Q: What does revPBE give for Pd₂SiGe (space group P2₁) (remark: doubtful: it includes the strain energy of another functional's geometry)?
A: The energy of mixing from PdSi and PdGe in the P213 structure is -9.016 meV/atom.

Task: estimate the PW91 result for Pd₄Si₃Ge (space group R3) (remark: doubtful: it includes the strain energy of another functional's geometry).
Answer: energy of mixing from PdSi and PdGe in the P213 structure 5.938 meV/atom